C<sub>6</sub>H<sub>6</sub>AlIO<sub>2</sub> in P-1, at 0.5 GPa; AK13; computed band gap: 3.43 eV